Simulation summary

- Ag20 Bi3 F32 Ru1 in I-4: HSEsol energy of formation -1.36 eV per atom
- Ag1 O12 Sc1 Sr4 Te2 in P-1: r²SCAN energy of formation -2.38 eV per atom
- Ag2 Mg1 Se4 Sn1 in I-4: r2SCAN+rVV10 energy of formation -0.56 eV per atom
- NaLi3GeO4 in I41/a: r²SCAN energy of formation -2.08 eV per atom
- CaBi4O9 in P-3: r2SCAN+rVV10 energy of formation -1.31 eV per atom
- Mg2Ti7C7O2 in I4/mmm: r2SCAN+rVV10 energy of formation -1.40 eV per atom
- Lu2MnMo2O12 in Pbcn: r²SCAN energy of formation -2.48 eV per atom
- C12 Hf19 Te5 in P2/m: r²SCAN energy of formation -0.91 eV per atom
- Li1 O4 Tc1 in F-43m: r²SCAN energy of formation -1.76 eV per atom
- pyrochlore Tb2Ge2O7: r²SCAN energy of formation -2.85 eV per atom
- Ga1 Ge5 Na1 Ni34 Zn23 in Cmmm: r²SCAN energy of formation -0.22 eV per atom
- Ba2 Rb2 Te3 in P213: r2SCAN+rVV10 energy of formation -1.69 eV per atom